Formula, Symmetry, Case, Method, Remark, Result
vacuum-separated Hf0.5Zr0.5O2 (001) slab containing 2 cation layers and constructed from the monoclinic structure (space group P21/c), -, "alternating Hf and Zr planes, 2 H2O adsorbed per 27 Å² cell on each surface", one-shot HSE06 on r²SCAN+rVV10 orbitals and geometries, not checked against measurements, E_rel w.r.t. monoclinic P21/c bulk and H2O(g) at 0 K 27.4 meV per cation
beta-Ga2O3, C2/m, "N substituting for O paired with a vacancy on the O sublattice, at O sites with 4 Ga neighbors (average 2.01 Å) and 3 Ga neighbors (average 1.87 Å), spin moment 1 μB in the +2 charge state and 0 μB in the +1 charge state, with the +1 charge state in a metastable structure", HISS, "the host also self-traps holes; such barriers missed their lab check, and real ones can be far lower", "hole capture barrier Eb (classical, CCD, initial charge state q = +1) 0.74 eV; Marcus barrier for hole capture in charge state +1 0.66 eV"
nitrogen vacancy with an added hydrogen atom near the interface of Si3N4 deposited on the polar faces of Al0.25Ga0.75N, -, 1.2 Å deep in a-Si3N4 beyond interface no. 1 (metal-polar Al0.25Ga0.75N(0001)), HISS, one site in one model; shallow levels aren't counted; the passivant doesn't stay bonded at the defect; its depth differs with its charge, energetically favoured charge state with EF at the top of the Al0.25Ga0.75N valence band 4 e; thermodynamically stable charge state at EF = E_CBM in Al0.25Ga0.75N 0.00 e
monoclinic HfO2, -, "C substituting for O paired with S substituting for O, charge -1, spin 1/2, on the O site with 4 Hf at a mean 2.20 Å and the O site with 3 Hf at a mean 2.08 Å, about C1 symmetry, nucleus: Hf with 6 O at 2.10 to 2.23 Å, 1 C at 2.20 Å and 1 S at 3.02 Å, 2.2 Å from the atom with the most spin", PBEsol on HSE06 geometries, this charge is never the stable one, Voronoi spin population of the atom 0.005 electrons
H2 adsorbate on the Si-terminated (011) surface of PtSi (axis setting b < a < c) precovered with 5.1 H atoms per nm², -, 1.58 nm² of surface per periodic cell, rev-vdW-DF2, -, net Bader charge of the adsorbate -0.01 e; adsorption-induced work function change -0.01 eV; highest harmonic vibrational frequency of the adsorbate 4266 cm⁻¹
"hydroxylated α-cristobalite SiO2(101) (single silanols, 4.9 OH/nm²)", -, "reaction O-H* + WCl6 → O-WCl5* + HCl (first ligand exchange), calculated in a cell of 1.63 square nanometers", transition-state theory on HSE06-D3(BJ)//r²SCAN+rVV10, r2SCAN+rVV10 missed its lab check on barriers; a lower path may exist, "log10 of the barrier-crossing rate in s⁻¹ per vacant site from the gas phase at 100 °C and 1 Torr -2.3; log10 of the barrier-crossing rate in s⁻¹ per vacant site from the gas phase at 200 °C and 1 Torr -1.8; log10 of the barrier-crossing rate in s⁻¹ per vacant site from the gas phase at 300 °C and 1 Torr -1.4; log10 of the barrier-crossing rate in s⁻¹ per vacant site from the gas phase at 400 °C and 1 Torr -1.1; log10 surface reaction rate constant (s⁻¹, from the adsorbed state, 100 °C) 1.2; log10 surface reaction rate constant (s⁻¹, from the adsorbed state, 200 °C) 3.4"
"NH2/NH-terminated β-Si3N4(0001) (6.0 and 6.0 nm⁻², respectively)", -, "etch step (*N)2(*NH)Si(NH2) + HF(g) + NH3(g) → (*N)(*NH)SiF(NH2) + *NH + NH3(g) (HF breaking the Si-N back bond (to *N), with NH3 as the proton's relay), simulation cell with a 1.50 nm² cross-section parallel to the surface", ωB97M-V//r²SCAN+rVV10 with a CCSD(T) cluster correction, not checked against measurements, "energy of the separated products relative to the separated reactants 0.69 eV; reaction energy before product desorption, relative to the separated reactants 0.39 eV"
"fluorinated α-Al2O3(0001), with 15.3 F per nm²", -, "reaction Al* + 3 F* + 3 CH3COOH(g) → Al vacancy + Al(CH3COO)3(g) + 3 HF(g) at a top Al atom (originally bonded to 3 O and 3 F), 1.37 nm² cell", r²SCAN+rVV10, this method missed its lab check on which materials etch, "overall reaction energy, normalized per atom removed 4.42 eV"
CH3O adlayer on the Al/Cu-terminated (001) surface of η2-CuAl (axis setting b < c < a), -, 1.23 nm² of surface per periodic cell, optB88-vdW//rev-vdW-DF2, "not checked against measurements; the surface itself rearranges; may be far too high, as forms that rebuild the surface were set aside", "average formation energy ΔE_form per adsorbed species at 8.9 adsorbates/nm², with gaseous CH4, H2O and H2 as references -0.31 eV; average formation energy ΔE_form per adsorbed species at 9.7 adsorbates/nm², with gaseous CH4, H2O and H2 as references -0.15 eV"
"initially bare Cu(100), after adsorbing 15.8 S per nm²", -, 1.01 nm² cell, r²SCAN+rVV10, "a rebuilt layer, which a real surface needn't reach", "mean net atomic charge (Bader) before modification, surface Cu that gains 2 added S neighbours 0.02 e; q_Cu from Bader analysis, averaged over surface Cu with 2 bonded added S, after modification 0.25 e; initial mean bond distance to back-bonded Cu neighbors, intact bonds, for surface Cu that takes up 2 added S 2.520 angstrom; post-modification average Cu–Cu back-bond distance (unbroken bonds) at surface Cu sites with 2 added S 2.537 angstrom"
SiH4* → SiH3* + H* step on Si-terminated NbSi2(10-12) at a N(CH3)2 precoverage of 3.9 nm⁻², -, 1.53 nm² of surface per periodic cell, harmonic transition-state theory on optB88-vdW//rev-vdW-DF2, "the same calculation in rev-vdW-DF2 missed its lab check on clean surfaces' barriers; the layer rearranges into a higher form than its reference, and a lower one may exist; it may split as it lands", base-10 logarithm of the forward reaction rate constant in s⁻¹ at 200 °C 13.0; base-10 logarithm of the forward reaction rate constant in s⁻¹ at 300 °C 13.1; base-10 logarithm of the forward reaction rate constant in s⁻¹ at 400 °C 13.1
a-In–Ga–Zn–O with cation ratio In:Ga:Zn = 1:1:2, -, "O atom (bonded to 1 In, 1 Ga and 1 Zn at 1.83 to 2.11 Å), melt-quench model no. 8, without defects", r²SCAN with semicore states, such values missed their lab check; a learned potential made the glass, ¹⁷O QCC (C_Q) -4.69 MHz
C2H5 adsorbed on Ir(111) precovered with 1.9 (MeCp) per nm², -, 1.61 nm² cell, RPBE//rev-vdW-DF2, the same calculation in rev-vdW-DF2 missed its lab check on clean surfaces; the clean surface's cell may differ in width, shift in adsorption energy vs. the clean surface (positive if weaker) 0.19 eV
HfSiO4, I4_1/amd, "F substituting for O paired with Y substituting for Hf, charge +1, spin 1/2, about Cs symmetry, nucleus: Si with 4 O at 1.60 to 1.69 Å, 1.69 Å from the atom with the most spin", HSE06, -, Voronoi spin population of the atom -0.016 electrons; local s-channel spin population (PAW-sphere projection) -0.003 electrons; Np↑ − Np↓ in the atom's PAW sphere -0.010 electrons; integrated d spin density inside the atomic PAW sphere -0.004 electrons
AlN, -, "Hf substituting for Al paired with a vacancy on the N sublattice, charge -1, spin 1/2, about C1 symmetry, nucleus: Al with 3 N at 1.93 to 1.95 Å, 2.83 Å from the atom with the most spin", PBEsol on HSE06 geometries, the isotropic part lacks core polarization, isotropic component of the aluminum-27 hyperfine interaction 226 MHz; ²⁷Al dipolar hyperfine coupling b (A∥ = a_iso + 2b) 14.4 MHz
(0001) face of 4H-SiC with one hydrogen atom bonded to every surface silicon atom, -, "etch step (*C)SiF3 + HF(g) → *CH + SiF4(g) (HF breaking the last Si-C back bond; once the site has reacted with 2 HF), computational cell spanning 0.98 nm² in the surface plane", rev-vdW-DF2//r²SCAN+rVV10, r2SCAN+rVV10 missed its lab check on barriers; a higher saddle may lie on the way; may include the relief of strain in an etched pit; on the hexagonally stacked one of this polytype's two terraces; other bonds change too; the saddle covers only a later part of the step; the saddle covers only part of the step, "Ea,rev (from adsorbed products) 4.34 eV"
monoclinic ZrO2, P21/c, "Ta on Zr's site next to a vacancy of O, charge 0, spin 1/2, on the O site with 4 Zr at a mean 2.21 Å, about C1 symmetry, nucleus: O with 4 Zr at 2.11 to 2.34 Å, 3.89 Å from the atom with the most spin", DD-PBE0 on HSE06 geometries, -, isotropic hyperfine parameter a for ¹⁷O -2.52 MHz; anisotropic part b of the ¹⁷O hyperfine interaction (A∥ = a_iso + 2b) -2.00 MHz; nuclear quadrupole coupling constant of ¹⁷O -1.27 MHz; Voronoi spin population of the atom 0.020 electrons
RuSi, Pm-3m, Ag on Ru's site, RPBE on r²SCAN geometries, not checked against measurements; may not be converged with the cell's size, heat of solution of silver (references: bulk Ag and bulk Ru) 3.73 eV
GaN, -, "interstitial Mo atom, charge +1, spin 1/2, about C3v symmetry, nucleus: N with 4 Ga at 1.92 to 2.20 Å and 1 Mo at 2.25 Å, 2.25 Å from the atom with the most spin, mean of 3 alike", r²SCAN on HSE06 geometries, -, ¹⁴N quadrupole coupling constant e²qQ/h 0.67 MHz; Voronoi spin population of the atom 0.050 electrons
amorphous SiOCN with 11% H (modelled as Si40O40N18C10H14), -, "reaction Si-C + CH3OH → Si-OCH3 + H-C of one molecule with one Si-C bond, at one 1.88 Å bond picked as typical, with the attacked Si bonded to 2 O, 1 N and 1 C, and the leaving C to 2 H and 2 Si at angles of 106°, 106° and 129° to the bond, before the molecule comes", r²SCAN+rVV10, the glass is a bond-switching model, Bader charge on Si at the site of attack 3.11 e; atoms-in-molecules (AIM) net charge of the leaving carbon -1.49 e
orthorhombic Sb2Se3, Pnma, "B substituting for Se, 4c Wyckoff site, 5-fold coordinated by antimony at 3.00 Å on average, optimal growth conditions for incorporation, boron and selenium chemical potentials of -0.08 and -0.48 eV relative to the pure elements", r²SCAN+rVV10 with HSE06 band edges, not checked against measurements, "defect formation energy ΔHD,q (q = +4, EF = EV) -0.56 eV; defect formation energy ΔHD,q (q = +3, EF = EV) -0.49 eV; defect formation energy ΔHD,q (q = +1, EF = EV) 1.38 eV; defect formation energy ΔHD,q (q = 0, EF = EV) 2.66 eV; defect formation energy ΔHD,q (q = -2, EF = EV) 4.70 eV; defect formation energy ΔHD,q (q = -3, EF = EV) 5.45 eV"
"single silver adatom at the B-type step edge, with its triangular microfacet, on magnesium (0001)", -, -, transition-state theory on r²SCAN+rVV10, "this method missed its lab check on barriers; the adatom is metastable, as it's lower once it enters or rearranges the surface", hopping rate per path for step descent at 25 °C 1.2e+07 s⁻¹; hopping rate per path for step descent at 100 °C 1.3e+08 s⁻¹; hopping rate per path for step descent at 250 °C 1.9e+09 s⁻¹; hopping rate per path for step descent at 400 °C 8.6e+09 s⁻¹
α-NbO2, -, interstitial Cl atom, HSE06, the guest may have taken a host atom's site; this charge state isn't settled, distance between Cl and its nearest neighbor Nb in the +7 charge state 2.42 angstrom
reaction Hf(N(CH3)2)3(NH3)(Cp)* → Hf(N(CH3)2)3(NH2)(Cp)* + H* on Hf/N-terminated HfN(100), -, -, RPBE//rev-vdW-DF2, a much lower path may exist, transition-state energy relative to the adsorbed reactant 1.39 eV
the aqueous cleavage of the W-N bond of WO2(OH)-NHWO2OH (a cluster model of the oxidised surface of a nitride of W) by H3PO4, -, "3 further explicit waters, etchant at 1 mol/L, a path on which the metal first binds the new group", LC-ωPBE-D3(BJ)/SMD//B3LYP-D4, "this method missed its lab check; includes the metal's uptake of water; the metal may hold too few waters; forms with a further bridge, which can be much lower, were left out", "free energy of the pre-reaction complex with respect to the isolated reactants at 25 °C -51.4 kJ mol⁻¹; first transition-state free energy with respect to infinitely separated reactants (tungsten–oxygen bond formation and hydrogen transfer, 25 °C) -30.1 kJ mol⁻¹; Gibbs free energy of the first intermediate (bond intact, new non-water ligand on the metal) relative to the separated reactants at 25 °C -77.2 kJ mol⁻¹; ΔG(separated reactants → transition state 2) for forming the W–O bond at 25 °C -54.1 kJ mol⁻¹; ΔG(separated reactants → Int2) at 25 °C, with the bond still intact and a new ligand other than water on the metal -69.4 kJ mol⁻¹; Gibbs free energy of the product complex relative to the separated reactants at 25 °C -125.3 kJ mol⁻¹"
a-In–Ga–Zn–O with cation ratio In:Ga:Zn = 3:2:1, -, "O atom (bonded to 4 In; 3.24 Å from the defect) at interstitial H (charge -1; as H on metal; nearest metals In at 1.8 Å, Zn at 2.1 Å, Ga at 2.7 Å, Zn at 3.1 Å and Ga at 3.5 Å)", HSE06 on r²SCAN geometries, such values missed their lab check; a learned potential made the glass; usually not the lowest form at this charge, ¹⁷O QCC (C_Q) -1.84 MHz
a-GeS2, -, one Ne atom, transition-state theory on r²SCAN+rVV10, "not checked against measurements; a learned potential made the glass; uncertain by an order of magnitude or more; a real film may be far more permeable; in some cells the top is approximate, as no saddle converged, or the barrier is only a lower bound for its path", "log10 permeability in mol/(m s Pa) at 25 °C (dilute-gas limit, median of 5 cells) -16.9; log10 permeability in mol/(m s Pa) at 200 °C (dilute-gas limit, median of 5 cells) -15.6; log10 permeability in mol/(m s Pa) at 400 °C (dilute-gas limit, median of 5 cells) -14.8"
"Al/V-codoped ZrO2 in the antipolar Pbca phase, 3.12 cation% Al and 3.12 cation% V", -, "σ = 0, single SQS configuration, Zr30AlVO64", PBEsol, not checked against measurements, "min(apc, bpc, cpc) 5.004 angstrom; intermediate edge length of the pseudocubic cell 5.055 angstrom; longest edge of the pseudocubic cell 5.221 angstrom"
rutile SnO2, P42/mnm, "Au on Sn's site, charge -1, spin 1, about D2h symmetry, nucleus: Sn with 6 O at 2.02 to 2.08 Å, 3.2 Å from the atom with the most spin, mean of 2 alike", PBEsol on HSE06 geometries, the ground state is unsure, Voronoi spin population of the atom 0.004 electrons
interstitial oxygen near the interfaces of SiO2 on the polar basal faces of 4H-SiC, -, "interface 1 of SiO2 on Si-face 4H-SiC (0001), 0.3 Å into the 4H-SiC, coordinated by 1 C and 1 Si in charge state 0 and by 2 Si in charge state -2", HSE06, one site in one model; the defect moves or rebonds away from this site; its depth differs with its charge; this method missed its lab check; includes rebonding, mass-weighted displacement ΔQ between charge states 0 and -2 14.0 amu^½ Å
the reaction SiBr4* → SiBr3* + Br* on Si-terminated Mo5Si3(110), -, -, RPBE//rev-vdW-DF2, not checked against measurements, ΔEr (each adsorbed species calculated separately) -0.79 eV
bare (0001)-oriented Ru, -, "band of the symmetric C-H stretch of CH3 bonded to N (mixed with the symmetric C-H stretch of CH2 bonded to N and Ru; one mode per cell) at the reacting site after the step NMe2* → MeN=CH2* + H* (earlier: NMe2 is adsorbed alone), cell covering 1.0 square nanometres", r²SCAN+rVV10, the product may have lower forms, mean internuclear distance r of the bonds taking part in the stretch 1.099 angstrom; axial component of the bond's Cartesian interatomic force constant 28.1 eV/Å²; share of the assigned vibration in the band 75 %